compound; symmetry; system; functional; remark; result
monoclinic Sc7GaN8; C2/m, #12; point defect Ga_Sc (q = 0) (site 3 of 4), 32-atom supercell, elemental reference states; r2SCAN+rVV10; doubtful: it includes the strain energy of another functional's geometry; formation enthalpy 4.53 eV
tetragonal Sr2Pd3CuZn4; P-4m2, #115; point defect Au_Zn (site 3 of 3), x_Au = 25%; PBEsol; -; DOS within ~0.4 eV of E_F 0.346 states/eV per atom